Computed values

With HSE06, we obtain for a neutral Ir vacancy (12-fold site) in YIr6Ge3Si in P-6m2 (33-atom cell, from the pure elements) (remark: doubtful: it includes the strain energy of another functional's geometry) a ΔEf of 1.52 eV.

Calculations on a neutral native aluminum interstitial in ScAl2 in Cmmm (72-atom cell, Al-rich) with HSE06 (remark: doubtful: it includes the strain energy of another functional's geometry) yield a ΔEf of 2.85 eV.